Computed values

AgAs$_{2}$MnO$_{7}$ in P2$_{1}$/c / r²SCAN+U / shear modulus: 25 GPa / Young's modulus: 68 GPa